DFT results

Calculations on RuO4 adsorbed on a full inhibitor layer of butylamine (bound by BuNH2 → C4H10N* + ½ H2; 2.5 per nm²) on bare ruthenium(0001) (in-plane cell area 1.57 nm²) with r2SCAN+rVV10 yield a shortest Ru_mol···Ru_surf contact of 2.60 Å, a closest approach of the molecule's O to any surface Ru atom of 1.92 Å, a Δz of the precursor's Ru from the undisturbed layer's top heavy atom, positive above it of -2.0 Å and a sum of the Bader net atomic charges over the adsorbed molecule of -2.02 e.